DFT results

compound, system, method, remark, charge state stable throughout the band gap of amorphous In3GaZn2O8 [e]
Hf on In's site near the interface of amorphous HfO2 on amorphous In3GaZn2O8, 3.1 Å into the amorphous In3GaZn2O8 from interface 1, hybrid DFT (HSE06), one site in one model; shallow levels aren't counted, 1
interstitial hydrogen near the interface between amorphous Al2O3 and the underlying amorphous In3GaZn2O8, "5.8 Å into the amorphous Al2O3 from interface 1, bonded to 1 O at charge +1, bonded to 2 Al at charge -1", TASK, one site in one model; shallow levels aren't counted; its depth differs with its charge, 1